First-principles data

gaseous Rh(SiH3)(CO)2 (name: dicarbonyl(silyl)rhodium) was studied in ωB97M-V//ωB97X-D3(BJ), where its weight of Rh-centered 4d orbitals in the vertical-ionization hole orbital equals 78 %, its weight of Rh-centered 5s orbitals in the vertical-ionization hole orbital equals 12 %, its weight of Si-centered 3p orbitals in the vertical-ionization hole orbital equals 6 % and its rms radius of the orbital vacated by ionization without geometry relaxation equals 1.3 angstrom.
gaseous Rh(acac)(C2H4) (name: (acetylacetonato)(ethylene)rhodium) was studied in ωB97M-V//ωB97X-D3(BJ), where its weight of Rh-centered 4d orbitals in the vertical-ionization hole orbital equals 86 %, its weight of Rh-centered 5s orbitals in the vertical-ionization hole orbital equals 6 %, its weight of O-centered 2p orbitals in the vertical-ionization hole orbital equals 4 % and its rms radius of the orbital vacated by ionization without geometry relaxation equals 1.2 angstrom.
Within ωB97M-V//ωB97X-D3(BJ), gaseous RhClBr2 (name: dibromochlororhodium) (remark: a ground state's spin is unsure) is found to have a weight of Rh-centered 4d orbitals in the vertical-ionization hole orbital of 48 %, a weight of Br-centered 4p orbitals in the vertical-ionization hole orbital of 42 %, a weight of Cl-centered 3p orbitals in the vertical-ionization hole orbital of 9 % and an rms radius of the orbital vacated by ionization without geometry relaxation of 1.9 angstrom.
gaseous Rh(cod) (name: (1,5-cyclooctadiene)rhodium) was studied in ωB97M-V//ωB97X-D3(BJ), where its weight of Rh-centered 4d orbitals in the vertical-ionization hole orbital equals 59 %, its weight of C-centered 2p orbitals in the vertical-ionization hole orbital equals 33 %, its fraction of the orbital vacated by vertical ionization not spanned by the occupied free-atom shells equals 5 % and its rms radius of the orbital vacated by ionization without geometry relaxation equals 1.7 angstrom.
Within ωB97M-V//ωB97X-D3(BJ), gaseous RhF(CO)2 (name: dicarbonylfluororhodium) is found to have a weight of Rh-centered 4d orbitals in the vertical-ionization hole orbital of 78 %, a weight of Rh-centered 5s orbitals in the vertical-ionization hole orbital of 11 %, a weight of F-centered 2p orbitals in the vertical-ionization hole orbital of 5 % and an rms radius of the orbital vacated by ionization without geometry relaxation of 1.2 angstrom.
gaseous RhH2Cl (name: chlorodihydridorhodium) was studied in ωB97M-V//ωB97X-D3(BJ) (remark: a species has a lower, rearranged form), where its weight of Rh-centered 4d orbitals in the vertical-ionization hole orbital equals 64 %, its weight of Cl-centered 3p orbitals in the vertical-ionization hole orbital equals 35 % and its rms radius of the orbital vacated by ionization without geometry relaxation equals 1.5 angstrom.
Within ωB97M-V//ωB97X-D3(BJ), gaseous Rh(iPr-amd)(CO) (name: carbonyl(N,N'-diisopropylacetamidinato)rhodium) is found to have a weight of Rh-centered 4d orbitals in the vertical-ionization hole orbital of 51 %, a weight of N-centered 2p orbitals in the vertical-ionization hole orbital of 39 %, a weight of C-centered 2p orbitals in the vertical-ionization hole orbital of 4 % and an rms radius of the orbital vacated by ionization without geometry relaxation of 1.7 angstrom.
Within ωB97M-V//ωB97X-D3(BJ), gaseous RhF(OH) (name: fluoro(hydroxo)rhodium) is found to have a weight of Rh-centered 4d orbitals in the vertical-ionization hole orbital of 52 %, a weight of Rh-centered 5s orbitals in the vertical-ionization hole orbital of 25 %, a weight of O-centered 2p orbitals in the vertical-ionization hole orbital of 10 %, a weight of F-centered 2p orbitals in the vertical-ionization hole orbital of 9 %, a fraction of the orbital vacated by vertical ionization not spanned by the occupied free-atom shells of 4 % and an rms radius of the orbital vacated by ionization without geometry relaxation of 1.4 angstrom.
Within ωB97M-V//ωB97X-D3(BJ), gaseous RhH(chd) (name: (1,3-cyclohexadiene)hydridorhodium) is found to have a weight of Rh-centered 4d orbitals in the vertical-ionization hole orbital of 83 %, a weight of C-centered 2p orbitals in the vertical-ionization hole orbital of 6 %, a weight of Rh-centered 5s orbitals in the vertical-ionization hole orbital of 5 %, a weight of H-centered 1s orbitals in the vertical-ionization hole orbital of 4 % and an rms radius of the orbital vacated by ionization without geometry relaxation of 1.2 angstrom.
Within ωB97M-V//ωB97X-D3(BJ), gaseous Rh(NH2)(OAc)2 (name: bis(acetato)(amido)rhodium) is found to have a weight of Rh-centered 4d orbitals in the vertical-ionization hole orbital of 74 %, a weight of O-centered 2p orbitals in the vertical-ionization hole orbital of 10 %, a weight of N-centered 2p orbitals in the vertical-ionization hole orbital of 7 %, a weight of Rh-centered 5s orbitals in the vertical-ionization hole orbital of 5 % and an rms radius of the orbital vacated by ionization without geometry relaxation of 1.3 angstrom.
Within ωB97M-V//ωB97X-D3(BJ), gaseous Rh(OH) (name: hydroxorhodium) is found to have a weight of Rh-centered 4d orbitals in the vertical-ionization hole orbital of 100 % and an rms radius of the orbital vacated by ionization without geometry relaxation of 1.0 angstrom.
gaseous Rh(O2CH)3 (name: tris(formato)rhodium) was studied in ωB97M-V//ωB97X-D3(BJ), where its weight of Rh-centered 4d orbitals in the vertical-ionization hole orbital equals 78 %, its weight of O-centered 2p orbitals in the vertical-ionization hole orbital equals 20 % and its rms radius of the orbital vacated by ionization without geometry relaxation equals 1.3 angstrom.
gaseous Rh(NMe2) (name: (dimethylamido)rhodium) was studied in ωB97M-V//ωB97X-D3(BJ), where its weight of Rh-centered 4d orbitals in the vertical-ionization hole orbital equals 97 % and its rms radius of the orbital vacated by ionization without geometry relaxation equals 1.0 angstrom.